Simulation summary

LDA run on CdZn3S3Te (space group #8), substitutional N on the S site (N_{S}) (site 3 of 3), 1 in 12 (remark: doubtful: it includes the strain energy of another functional's geometry) finished: substitution energy = 2.14 eV
HISS run on Y6SbTe3S2 (010) surface (space group #12), 6.2 Å film finished: work function = 2.58 eV
r²SCAN run on CaAu2Al (space group #62) finished: density of states within about 0.4 eV of the Fermi level = 0.322 states/eV per atom
HSE run on Pt3In (space group I4/mmm), (100) surface, 4.1 Å film (remark: doubtful: it includes the strain energy of another functional's geometry) finished: surface energy = 1.62 J/m2
PET-MAD-S 1.6 (machine-learned potential) run on SrCaCr2O8 (space group #119) finished: elastic constant C44 = 28.69 GPa, Poisson's ratio (Hill average) = 0.337, longitudinal speed of sound in a polycrystal = 5.558 km/s, transverse speed of sound in a polycrystal = 2.756 km/s, elastic Debye temperature = 377.4 K
HSE03 run on Pb2HgO2Cl2 (110) surface (space group #12), 11.0 Å film finished: calculated smallest direct gap = 3.434 eV
r²SCAN run on CoPt3Cu2 (110) surface (space group #25), 8.7 Å film finished: density of states within about 0.2 eV of the Fermi level = 0.691 states/eV per atom, spin polarisation near the Fermi level = -34.32 %, largest spin moment on one atom = 2.265 μB
GGA-PBEsol run on FeCo2 (space group #164) finished: magnetic moment = 2.02 μB/atom
GGA-PBEsol run on ZrFe6P4 (space group #187), neutral Fe vacancy (V_{Fe}) (4-fold site), 33-atom cell finished: mean outward shift of the defect site's first shell of neighbours = -0.046 Å, largest shift of a host atom = 0.056 Å
HSE run on Hf2ZnC (space group R-3m), (11-20) surface, 8.1 Å film finished: density of states within about 0.2 eV of the Fermi level = 0.571 states/eV per atom
r²SCAN run on LaAuAgGe2 (space group #119) finished: density of states within about 0.2 eV of the Fermi level = 0.262 states/eV per atom
GGA-PBEsol run on CaAu7 (space group #225), neutral Au vacancy (V_{Au}) (next to 12 Au), 32-atom cell, Au-rich finished: formation energy = 0.79 eV
r²SCAN run on HfTiV2O8 (space group #44) finished: lattice constant a = 6.458 Å, lattice constant b = 6.597 Å, lattice constant c = 6.027 Å
SevenNet-0 (machine-learned potential) run on Y2Mn3FeGe4 (space group C222) finished: bulk modulus = 97 GPa
r²SCAN run on In2GaAlAs4 (space group I-42m), Sn substituting for Ga, 1 in 5 (remark: doubtful) finished: substitution energy = 1.24 eV
HISS+SOC run on Cs2BaCd2Se4 (space group C2/m), (010) surface, 8.9 Å film finished: ionization potential = 4.70 eV